Q: What does r2SCAN meta-GGA give for ZnNi$_{13}$Ge$_8$ [P3$_1$21]?
A: The distance between the nearest nickel and germanium atoms is 2.31 Å and the distance between the nearest nickel and zinc atoms is 2.50 Å.

Q: What does r2SCAN+U give for Pu$_2$CaF$_7$ [R-3m]?
A: The distance between the nearest calcium and fluorine atoms is 2.28 Å and the distance between the nearest plutonium and fluorine atoms is 2.29 Å.